First-principles data

Crystal & Space group & Case & Functional & Result \\
\hline
IrNi3GeSi3 & #6 & aluminum incorporated on the silicon sublattice (AlSi) (next to 2 Ge, 1 Ir and 5 Ni), 1 in 12 & GGA-PBEsol & lattice constant a 5.258 Å; lattice constant b 3.368 Å; lattice constant c 5.798 Å; mean distance from the doped site to its 8 nearest neighbours 2.535 Å; change in volume per atom 0.337 % \\
HfNbS4 & #164 & antimony incorporated on the niobium sublattice (SbNb), 1 in 4 & PBE+D3(BJ) & lattice constant a 3.560 Å; lattice constant c 11.38 Å; mean distance from the doped site to its 6 nearest neighbours 2.609 Å; change in volume per atom 4.414 % \\